Computed values

monoclinic Mg1 O3 Zn2 in Cm; PBEsol+D3 (remark: doubtful: it includes the strain energy of another functional's geometry); energy difference ΔE with respect to the Cmc21 arrangement having 33% dissimilar-atom pairs -1.100 meV per atom